Computed values

- CuAuSn (R-3m): HSE03 theoretical Eg 0.0 eV
- Li₂InI₃ (P4̄m2, No. 115), under 4 GPa pressure: r2SCAN+D3(BJ)-ATM theoretical Eg 2.1 eV
- LiIrO2 (P-3m1): DFT-PBEsol theoretical Eg 1.6 eV
- W₃MoSe₄Te₄ (Pmm2, No. 25): DFT (r2SCAN) theoretical Eg 1.0 eV
- LaLu₃O₆ (Pmn2₁, No. 31), +2% equibiaxial strain in (100): hybrid DFT (HSE06) theoretical Eg 3.9 eV
- CaYC₄ (Cmmm, No. 65), +2% axial strain in the [001] direction: hybrid DFT (HSE06) theoretical Eg 0.0 eV
- BeZn₂Te₃ (P3m1, No. 156), under 1 GPa pressure: DFT (r2SCAN) theoretical Eg 2.3 eV
- ordered Mg₀.₅Cd₀.₅Pd (Fm3̄m, No. 225): DFT (r2SCAN) theoretical Eg 0.0 eV
- Ca₅NbO₆ (C2/m, No. 12), +1.2% axial strain in the [100] direction: hybrid DFT (HSE06) theoretical Eg 0.0 eV
- LaZrSi3 (P63/mmc), on the lattice of LaTaSi3: TPSS theoretical Eg 0.0 eV
- B₂Al₄AsSb₅ (P3m1, No. 156), under +4.5% shear between [0001] and [11̄00]: TPSS theoretical Eg 0.0 eV
- Ba2LaTaO6 (I4/m): evGW0@r2SCAN theoretical Eg 5.4 eV
- ordered GaP₀.₅Sb₀.₅ (C2/m, No. 12): hybrid DFT (HSE06) theoretical Eg 0.0 eV
- InGa₄NAs₄ (R3m, No. 160): hybrid DFT (HSE06) theoretical Eg 0.0 eV
- Cu2As (P4/nmm): r2SCAN+rVV10 theoretical Eg 0.0 eV
- ScPS₄ (scandium thiophosphate) (P1̄, No. 2): r2SCAN+D3(BJ)-ATM theoretical Eg 2.0 eV
- FeMn₄Ni₄ (I4/mmm, No. 139): DFT-PBEsol (remark: not the ground state; doubtful) theoretical Eg 0.0 eV
- Ti3Mo2 (I4/mmm): DFT (LDA) theoretical Eg 0.0 eV
- Ti₂O (dititanium oxide) (Cmcm, No. 63): hybrid DFT (HSE06) theoretical Eg 0.0 eV
- Hg₂Ag₃ (C2/m, No. 12): DFT (LDA) theoretical Eg 0.0 eV
- Cu₂CaGeTe₄ (I4̄2m, No. 121), -1.6% equibiaxial strain in (100): hybrid DFT (HSE06) theoretical Eg 1.4 eV
- ZrSeS (P2/m, No. 10): HSE06+D3(BJ) theoretical Eg 1.2 eV; vs lab value: ZrSeS (P-3m1): band gap = 1.46 eV (single crystal, n-type, approximate)
- BaAgSeF (P4/nmm, No. 129): hybrid DFT (HSE06) theoretical Eg 2.2 eV
- MgCd3Pb2O8 (R-3m): DFT (r2SCAN) theoretical Eg 0.0 eV